r²SCAN+rVV10 run on Br2 on beta-Si3N4 (0001) having 6.0 NH2/nm² plus 6.0 NH/nm², coverage 0.67 per nm², intact finished: shortest Br_ads–N_surf bond distance = 2.31 angstrom, shortest H-bond distance r(H···Br), surface N-H donor = 2.52 angstrom, largest Δr(Br–Br) upon adsorption = 0.190 angstrom